Simulation summary

Crystal & Case & Functional & Remark & Result \\
\hline
amorphous InGaZnO_x (In/Ga/Zn molar ratio 5/1/3) & 12 O atoms (those within 4 Å of the defect) at interstitial H (charge -1; as H on metal; nearest metals In at 1.9 Å, In at 1.9 Å, In at 2.5 Å, In at 2.8 Å and Zn at 3.3 Å) & r²SCAN & not checked against measurements; a learned potential made the glass; usually not the lowest form at this charge; without the cell's charged background, about 0.2 eV higher per unit of positive charge & mean initial-state O 1s binding-energy shift (relative to the same atoms without the defect) -0.16 eV \\
gas-phase NHBr$_2$ fragmenting into NBr$_2$ and atomic hydrogen & - & B2GP-PLYP-D3(BJ)//ωB97X-D3(BJ) & not checked against measurements & bond dissociation energy at 0 K 3.43 eV \\